| formula | symmetry | method | R at λ = 450 nm [%] | R at λ = 550 nm [%] | R at λ = 633 nm [%] | R at λ = 650 nm [%] |
|---|---|---|---|---|---|---|
| Zr3Ir2Zn | P4/mmm, tetragonal | r2SCAN meta-GGA | 44 | 56 | 60 | 60 |
| CaAu4Zn2Al | R-3m, rhombohedral | r2SCAN meta-GGA | 69 | 65 | 72 | 73 |
| AgIn5 | Cmmm, orthorhombic | r2SCAN meta-GGA | 89 | 89 | 89 | 89 |
| Y3MgIn2 | Cmmm, orthorhombic | r2SCAN meta-GGA | 58 | 59 | 59 | 59 |
| YMg8Ni4 | I4/mmm, tetragonal | r2SCAN meta-GGA | 64 | 57 | 55 | 57 |
| Y2Ru2Si2B | C2/m | r2SCAN meta-GGA | 44 | 44 | 41 | 41 |
| NiPdTe3 | Pm, monoclinic | r2SCAN meta-GGA | 59 | 63 | 67 | 67 |
| In2TeSe | I41/amd, tetragonal | r2SCAN+rVV10 | 50 | 32 | 17 | 14 |
| PtSn2Bi2Se2 | C2/m, monoclinic | r2SCAN+rVV10 | 59 | 55 | 54 | 53 |
| SrIrAuGa2 | P4/nmm, tetragonal | r2SCAN meta-GGA | 64 | 63 | 63 | 63 |
| LaPt3Ga2 | P6/mmm, hexagonal | r2SCAN meta-GGA | 47 | 55 | 56 | 57 |
| Sc2VAl3 | R-3m, rhombohedral | r2SCAN meta-GGA | 52 | 56 | 54 | 53 |